First-principles data

initially bare amorphous HfO2, after replacing 7.5 O per nm² by 2 Cl each (1.20 nm² cell) was studied in r²SCAN+rVV10 (remark: a rebuilt layer, which a real surface needn't reach; from a provisional projection; one patch of a glass that a learned potential made; the slab may be too thin), where its mean ICOHP per Cl–Hf bond, added Cl with 2 Hf neighbours equals -3.48 eV and its mean Cl-Hf bond order (ICOBI) for added Cl bonded to 2 Hf equals 0.52.